Calculated properties

Ge8Si7Sn [Amm2], neutral Sn on the Si site (site 3 of 4), supercell size: 48 atoms, reference: pure elements by r²SCAN+SOC (remark: doubtful: it includes the strain energy of another functional's geometry) → formation enthalpy 0.1 eV